First-principles data

reaction Al(CH3)2(Cp)* → Al(CH3)2* + (Cp)* on Al-terminated θ-CuAl2(001) | harmonic transition-state theory on r2SCAN+rVV10//rev-vdW-DF2 (remark: the same calculation in rev-vdW-DF2 missed its lab check on barriers; an adsorbate's ring lies on the surface, and has nearly left its metal; DFT didn't follow the whole path) | log10 of the forward rate coefficient in s⁻¹ at 200 °C 10.0 | log10 of the forward rate coefficient in s⁻¹ at 300 °C 10.5 | log10 of the forward rate coefficient in s⁻¹ at 400 °C 10.8
amorphous In-Zn oxide (In:Zn = 5:1), O atom (bonded to 3 In and 1 Zn; 3.88 Å from the defect) at an O vacancy holding two H (charge 0; as two H on metals; the missing O was bonded to 2 In and 1 Zn; nearest metals Zn at 1.9 Å, In at 2.2 Å, In at 2.4 Å, Zn at 3.2 Å and In at 3.4 Å) | DFT-r2SCAN (remark: such values missed their lab check; a learned potential made the glass; the structure isn't a minimum in HSE06) | ¹⁷O NMR quadrupolar coupling parameter C_Q 1.66 MHz | η_Q 0.55
diamond (carbon), defect pair of a C self-interstitial and a C self-interstitial, charge -1, C1 symmetry, local vibrational mode: the 8th highest of 9 found about its light atoms, mostly of atoms other than the defect's C and C | DFT-r2SCAN | fraction of the mode's kinetic energy on one C atom 1.40 Å from the defect C atom 0.19 | fraction of the mode's kinetic energy on one C atom 1.36 Å from the defect C atom 0.13 | squared mass-weighted eigenvector weight on the defect's C having the longer C-C nearest-neighbor distance 0.07 | fraction of the mode's kinetic energy on one C atom 1.28 Å from the defect C atom 0.05 | fraction of the mode's kinetic energy on one C atom 1.42 Å from the defect C atom 0.05 | fraction of the mode's kinetic energy on one C atom 1.43 Å from the defect C atom 0.05
amorphous Y2Si2O7, one Ar atom, at one cell's lowest site, centred 2.46 Å from the nearest atom of the undisturbed glass, closest contact Ar to O 2.72 Å | rev-vdW-DF2 on r2SCAN+rVV10 geometries (remark: not checked against measurements; a learned potential made the glass; bonds of the glass change) | solution energy E_sol (gas-phase reference, negative = bound) 0.83 eV
scission of the Si-N bond of Si(NHSiH3)(OH)2-NHSiH3 (a Si3N4 model cluster) by HF2⁻ in aqueous solution, extra explicit waters: 3, etchant: 1 M, mechanism: associative | ωB97M-V/C-PCM//B3LYP-D4 (remark: this method missed its lab check) | free energy of the third transition state (Si-N bond breaking) with respect to the isolated reactants at 25 °C 13.8 kJ mol⁻¹
(101) surface of α-cristobalite SiO2 with 4.9 Q³ silanols/nm², band of the C-O stretch of O bonded to C and Hf (mixed with the rock of CH3 bonded to C; the higher in wavenumber of 2 such; one mode per cell) at the reacting site after the step O-HfCl3* + iPrOH → O-HfCl2(OiPr)* + HCl (earlier: HfCl4 binds at O-H and loses Cl as HCl), simulation cell of 1.6 nm² | r2SCAN+rVV10 (remark: not checked against measurements; the product may have lower forms) | out-of-plane IR intensity per cell 7.3 km/mol
bare θ-TaN(0001), ending in Ta, surface Ta atom (bonded to 3 N, and to 2 O and Cl of the adsorbate; level with the adsorbate-free surface's top heavy atom) beside reacted MoO2Cl2 (split into ClMo (on Ta), 2 × O (on Ta) and Cl (on Ta)), coverage 1.12 × 10¹⁴ cm⁻² | PBEsol ΔSCF on r2SCAN+rVV10 geometries (remark: its lab check passed, but had no case like this; the surface is metastable, as it has a lower form; other products may be lower) | Ta 4f7/2 relative binding energy (substrate line set to zero) 0.04 eV
Si-Si bond cleavage by aqueous HF2⁻ in the Si(OSiH3)(SiH3)2-SiH3 cluster model of silicon beneath its native oxide, 3 additional explicit water molecules, 1 M etchant, associative pathway, not the lowest path found | r2SCAN-D4/SMD//B3LYP-D4 (remark: this method missed its lab check) | Gibbs energy of activation at 25 °C taken as the largest increase from the reactants or any preceding minimum 77.9 kJ mol⁻¹
interstitial O at the interfaces of SiO2 with both polar surfaces of 4H-SiC, 3.1 Å into the amorphous SiO2 from interface 1, the Si face, (0001), of 4H-SiC against SiO2, bonded to 1 O + 1 Si at charge 0, bonded to 2 Si at charge -2 | HISS (remark: one site in one model; the same calculation in HSE06 missed its lab check) | effective correlation energy U (negative for negative-U behavior), charge state -1 -0.82 eV
HfZrO4 [Pc], Al on Zr's site next to Y on Hf's site, polar orthorhombic phase, Hf and Zr in alternate (001) planes, charge -1, spin 1/2, about C1 symmetry, nucleus: Al with 6 O at 1.92 to 2.01 Å, part of the defect, 1.92 Å from the atom with the most spin | PBEsol on HSE06 geometries (remark: this charge is never the stable one) | quadrupole coupling constant C_Q(²⁷Al) 3.54 MHz | site spin magnetisation (Voronoi-cell integration) -0.006 electrons
GaP (F-43m) with C on 1.56% of the P sites (3.9×10²⁰ cm⁻³), periodic array of neutral dopants, at the undoped r2SCAN lattice, no spin-orbit coupling | DFT-r2SCAN (remark: not checked against measurements) | ratio of free-hole concentration to dopant concentration 1
zinc-blende SiGe [F-43m], Sn on Ge's site next to interstitial H, an ordered alloy, charge 0, spin 1/2, about C3v symmetry, nucleus: Ge with 4 Si at 2.40 Å, 4.04 Å from the atom with the most spin, mean of 3 alike | PBEsol on HSE06 geometries (remark: this charge is never the stable one; sensitive to the k-mesh) | site spin magnetisation (Voronoi-cell integration) 0.018 electrons
amorphous multicomponent oxide with In, Ga and Zn cations in a mole ratio of 2:1:2, Zn atom (neighbours O at 2.03, 2.06, 2.19 and 2.50 Å; H at 1.57 Å; nearest metal Zn at 2.72 Å; 1.57 Å from the defect) at interstitial H (charge -1; as H on metal; nearest metals Zn at 1.6 Å, Ga at 2.9 Å, In at 3.0 Å, Zn at 3.0 Å and In at 3.5 Å) | r2SCAN ΔSCF (remark: not checked against measurements; a learned potential made the glass; usually not the lowest form at this charge; without the cell's charged background, about 0.2 eV higher per unit of positive charge) | core-electron binding energy shift ΔCEBE of Zn 2p from the Zn mean in the defect-free film 0.17 eV
Rh(CH2CHCHCH2)* + O* → Rh(CH2CHCHCH)* + OH* on Rh(100) | RPBE//rev-vdW-DF2 | reaction barrier referenced to the separately adsorbed reactants 1.27 eV
amorphous ternary oxide containing indium and zinc in a mole ratio of 2 to 1, In atom (bonded to 5 O and 1 H; to 6 O without the defect; 2.08 Å from the defect) at an O vacancy holding one H (charge +1; as H on metal; the missing O was bonded to 3 In and 1 Zn; nearest metals In at 2.0 Å, Zn at 2.2 Å, In at 2.2 Å, In at 2.7 Å and Zn at 3.3 Å) | DFT-r2SCAN (remark: not checked against measurements; a learned potential made the glass; without the cell's charged background, about 0.2 eV higher per unit of positive charge; with the core hole its sign may differ) | initial-state indium 1s core-electron binding energy minus its mean value in the film without defects -0.03 eV | initial-state In 1s core-level binding energy shift relative to the same atom in the defect-free structure 0.39 eV
monoclinic HfO2 [P21/c], Ti on Hf's site next to Y on Hf's site, charge -1, atom: Y with 7 O at 2.16 to 2.35 Å, part of the defect | r2SCAN ΔSCF (remark: such values missed their lab check, which had only other elements) | ΔE_B(Y 3d) relative to Y_Hf (q = -1) 0.19 eV | initial-state contribution to the Y 3d core-level shift relative to substitutional Y on the Hf site in charge state -1 0.21 eV | Y 3d XPS shift due to final-state effects (referenced to yttrium substituting for hafnium in the -1 charge state) -0.02 eV